Calculated properties

[DFT-PBEsol] Cs₂ThI₆(111) surface in Fm3̄m, 20.6 Å thick: ionization potential = 5.8 eV
[DFT-r2SCAN] Li2ZnSiS4 in I-4, (100) surface, 11.1 Å film: ionization potential = 6.6 eV
[DFT-HSE06] Rb₂TiF₅(100) surface in Immm, 10.0 Å thick: ionization potential = 3.3 eV
[vdW-DF2] InBNP(010) surface in Cm, 7.5 Å thick: ionization potential = 5.0 eV
[r²SCAN+D3(BJ)+SOC] ordered AlAs₀.₅Sb₀.₅(112̄0) surface in P3m1, 10.4 Å thick: ionization potential = 5.2 eV
[DFT-HSE06] HgPo(101̄0) surface in P3₁21, 5.3 Å thick: ionization potential = 4.8 eV
[HISS] OsTlO₃(112̄0) surface in R3̄, 8.2 Å thick: ionization potential = 5.0 eV
[DFT-PBEsol] Ca₂AuO₂Br(112̄0) surface in R3̄m, 5.7 Å thick: ionization potential = 4.1 eV
[PBEsol+D3(BJ)] CaC4O4 in I41/amd, (110) surface, 7.3 Å film: ionization potential = 6.7 eV
[optB88-vdW] Pb₂CdO₂Cl₂ in C2/m, 2D sheet, 2 layers thick: ionization potential = 5.9 eV
[DFT (LDA)] ordered Hf₀.₅Zr₀.₅SSe in P2₁/m, 2D sheet, 1 ML: ionization potential = 6.0 eV
[vdW-DF-C09] K2MnCl4Br2 in I4/mmm, (101) surface, 17.0 Å film: ionization potential = 6.1 eV